At the SevenNet-0 (machine-learned potential) level, the (11-20) surface of RuTlF6 in R-3m (11.6 Å film) shows a surface energy of 0.08 J/m2.